DFT results

At the DFT (r2SCAN) level, a neutral Ir-on-Ca antisite (8-fold site) in GaIr₂Ca₂Si (space group P4mm) (24-atom cell, chemical potentials of the pure elements) shows a formation energy of 2.76 eV.
At the DFT (PBEsol) level, a neutral vacant Te site in Cd₇Se₅Te₂ (space group I-4m2) (28-atom cell, chemical potentials of the pure elements) shows a formation energy of 2.32 eV.
According to hybrid DFT (HSE06), a neutral Pd-on-W antisite in Pd₉WMg₂ (space group P4/mmm) (48-atom cell, chemical potentials of the pure elements) (remark: doubtful: it includes the strain energy of another functional's geometry) has a formation energy of 0.23 eV.
According to rVV10, a neutral S-on-Mo antisite (next to 2 S, 2 Se and 2 Te) in Mo₄SSe₃Te₄ (space group P1) (24-atom cell, chemical potentials of the pure elements) (remark: doubtful: it relaxed to a cell whose proportions differ from the given one's by over 8%) has a formation energy of 3.50 eV.